[PBEsol] wurtzite ZnO with Li on 25% of the cation sites and B on 25% of the cation sites, stress-free, one quasi-random Zn24Li12B12O48 cell, single domain (remark: the same calculation in r2SCAN+rVV10 missed its lab check): piezoelectric constant d33 = 13.6 pm/V, piezoelectric constant d31 = -6.7 pm/V, piezoelectric constant d15 = -8.7 pm/V, piezoelectric constant d33,f of a clamped film (along c) = 7.16 pm/V
[r²SCAN] yttrium-doped wurtzite Al₀.₇₅Sc₀.₂₅N (2.08% of cation sites), σ = 0, monodomain, single SQS configuration, Al₃₅Sc₁₂YN₄₈ (remark: the same calculation in r2SCAN+rVV10 missed its lab check): piezoelectric constant d33 = 14.2 pm/V, piezoelectric constant d31 = -5.3 pm/V, piezoelectric constant d15 = -2.8 pm/V, piezoelectric constant d33,f of a clamped film (along c) = 8.73 pm/V